DFT results

| compound | symmetry | system | theory | work function [eV] | experiment |
|---|---|---|---|---|---|
| trigonal SnSb4Se4(01-13) surface | No. 164 | - | r2SCAN+rVV10 | 4.4 | - |
| orthorhombic TaNiAs(100) surface | No. 62 | without spin polarization | DFT-r2SCAN | 4.1 | - |
| hexagonal WN2(0001) surface | No. 187 | - | DFT-r2SCAN | 6.7 | - |
| A15 Nb3Si(221) surface | - | - | DFT-r2SCAN | 3.8 | - |
| trigonal V9GaSn2(10-12) surface | No. 165 | - | DFT-r2SCAN | 3.9 | - |
| Zr2Nb4Mn7 | R-3m | (01-12) surface, no spin | DFT-PBEsol | 4.1 | - |
| tetragonal Fe5Ga2Al(112) surface | No. 139 | - | DFT-r2SCAN | 4.2 | - |
| hexagonal NiNb3S6(0001) surface | No. 182 | - | DFT-r2SCAN | 5.0 | - |
| monoclinic KHgSn(211) surface | No. 12 | - | r2SCAN+rVV10 | 3.3 | - |
| cubic MgTiNi2(110) surface | No. 225 | without spin polarization | DFT-r2SCAN | 4.2 | - |
| skutterudite FeAs3(100) surface | - | - | DFT-r2SCAN | 4.9 | - |
| half-Heusler MnNiSb(100) surface | No. 216 | - | DFT-r2SCAN | 4.1 | - |
| orthorhombic Y2CoSe(010) surface | No. 63 | - | DFT-r2SCAN | 3.2 | - |
| MnIr2 | P-3m1 | (0001) surface | DFT-r2SCAN | 5.2 | - |
| hexagonal Hf5MnSb3(10-10) surface | No. 193 | - | DFT-r2SCAN | 4.3 | - |
| Cr5B3 | I4/mcm | (310) surface, no spin | DFT-r2SCAN | 4.5 | Cr5B3 (I4/mcm): work function = 2.74 eV (298 K) |
| tetragonal Ni3Pd4Ag(103) surface | No. 123 | - | DFT-r2SCAN | 4.6 | - |
| NbMn2 | I4/mmm | (105) surface | r2SCAN+rVV10 | 4.2 | - |
| orthorhombic CrRu6Ga4Al(010) surface | No. 71 | - | DFT-r2SCAN | 4.7 | - |
| monoclinic SrFeAlTiN2(100) surface | No. 11 | - | DFT-PBEsol | 3.3 | - |
| cubic CoRhIn2(111) surface | No. 225 | - | DFT-r2SCAN | 4.2 | - |
| trigonal MnPd2(0001) surface | No. 164 | - | DFT-r2SCAN | 4.6 | - |
| PdTiO4 | Cmmm | (010) surface | DFT-r2SCAN | 6.9 | - |
| YMgCu4 | Cmmm | (201) surface | DFT-r2SCAN | 3.5 | - |